a (110)-oriented Ba₂Sr₂Zn surface in I4/mmm, tetragonal (d_slab = 8.7 Å) was studied in GGA-PBEsol, where its DOS near E_F (about ±0.2 eV) equals 1.365 states/eV per atom.
Nitrogen incorporated on the oxygen sublattice (site 4 of 8) in HfTiGe₂O₈ in Cm, monoclinic (sublattice concentration 1/24) was studied in r2SCAN meta-GGA, where its energy of substitution equals 4.65 eV.
a (110)-oriented BaSrIn surface in F-43m, cubic (d_slab = 11.5 Å) was studied in HSE03, where its electron work function equals 2.70 eV.
Niobium incorporated on the tantalum sublattice (site 2 of 2) in Ta₃Mo₈ in C2/m, monoclinic (sublattice concentration 1/9) was studied in r2SCAN meta-GGA, where its a equals 13.16 Å, its lattice parameter b equals 4.504 Å, its cell parameter along the c axis equals 6.953 Å, its average bond length at the dopant site (8 nearest neighbors) equals 2.779 Å and its relative change in mean atomic volume equals 0.017 %.
A neutral Zr vacancy in Zr4MoIr3 in I4/mmm (32-atom cell, from the pure elements) was studied in GGA-PBEsol (remark: doubtful), where its formation energy equals 3.91 eV.
Tin incorporated on the tantalum sublattice in alpha-Ta₂C (sublattice concentration 1/18) was studied in GGA-PBEsol, where its DOS near E_F (about ±0.4 eV) equals 0.291 states/eV per atom.
Indium incorporated on the copper sublattice in Pt₂CuAl in P4/mmm, tetragonal (In doping level: 25%) was studied in HSE06 hybrid DFT, where its DOS near E_F (about ±0.4 eV) equals 0.183 states/eV per atom.
Cd₆MgZnS₈ in Pm, monoclinic was studied in GGA-PBEsol, where its mean bond length at the Zn site for 4-fold coordination equals 2.379 Å and its mean bond length at the Mg site for 4-fold coordination equals 2.475 Å.
a (100)-oriented Sr₂ScO₃Cl surface in P4/nmm, tetragonal (d_slab = 8.1 Å) was studied in HSE06 hybrid DFT, where its CBM depth below vacuum equals 1.38 eV.
a (11-20)-oriented MgRh₄Zn₃ surface in R-3m, rhombohedral (d_slab = 6.4 Å) was studied in r2SCAN meta-GGA, where its average nearest-neighbor distance ⟨d_NN⟩ equals 2.555 Å, its separation of the film's two opposite outermost atomic planes equals 4.533 Å and its minimum atomic pair distance r_min equals 2.490 Å.
melilite-type Sr₂ZnGe₂OS₆ was studied in GGA-PBEsol, where its Voigt–Reuss–Hill shear modulus equals 24.34 GPa, its Hill-averaged Young's modulus equals 62.62 GPa, its c11 equals 85.39 GPa, its c12 equals 39.37 GPa, its c13 equals 27.06 GPa and its c33 equals 83.34 GPa.
Within r2SCAN meta-GGA, TlIn₃Sc₄O₈ in Pm, monoclinic is found to have an average electron effective mass of 0.50 m_e.
Within HSE06 hybrid DFT, Ti₂MoSb in P4/mmm, tetragonal (remark: doubtful: it includes the strain energy of another functional's geometry) is found to have an E_f of -0.40 eV/atom.
Antimony incorporated on the tin sublattice in HfSn₃S₇Se in R3m, rhombohedral (sublattice concentration 1/12) was studied in SevenNet-0+D3(BJ) (machine-learned potential), where its energy of substitution equals 0.75 eV.
A neutral lithium interstitial in HfWTi₂O₈ in C2/m, monoclinic (supercell size: 36 atoms, reference: pure elements) was studied in r²SCAN+D3(BJ), where its formation energy equals -0.84 eV.
a (101)-oriented EuZnSbF surface in P4/nmm, tetragonal (d_slab = 7.7 Å) was studied in GGA-PBEsol, where its magnetic moment per atom equals 1.75 μ_B/atom.
Within LAK, niobium incorporated on the zirconium sublattice in HfZrAl₄ in F-43m, cubic (sublattice concentration 1/4) is found to have a DOS near E_F (about ±0.4 eV) of 0.364 states/eV per atom.
A neutral cobalt vacancy in Ti₃CoPd₂ in P4/mmm, tetragonal (periodic cell with 24 atoms) was studied in AM05, where its DOS near E_F (about ±0.4 eV) equals 1.197 states/eV per atom and its largest local magnetic moment (spin contribution) equals 0.006 μB.
The (010) surface of Mo3GeSi5 in Imm2 (4.8 Å film) was studied in PET-OMAD-S (machine-learned potential), where its surface energy γ equals 2.77 J m-2.
La4GeP2 in Cmcm was studied in DFT-LDA (remark: doubtful: it includes the strain energy of another functional's geometry), where its E_f equals -1.13 eV/atom.
Within GGA-PBEsol, a film, in (010) orientation, of Pt₂B (approx. thickness 8 Å, Au instead of the outermost Pt) is found to have an electron work function of 4.86 eV.
Scandium incorporated on the chromium sublattice in Ba₂CrNbO₆ in Fm-3m, cubic (sublattice concentration 1/4) was studied in r2SCAN meta-GGA (remark: not the ground state), where its total magnetization of the cell equals 9 μB and its largest local magnetic moment (spin contribution) equals 2.549 μB.
Within GGA-PBEsol, Zn substituting for Al in Ag2CuAl in P4mm (1 in 8) is found to have an energy of substitution of 0.27 eV.
Nb₂CuC MAX phase was studied in N12, where its theoretical bandgap energy equals 0.00 eV.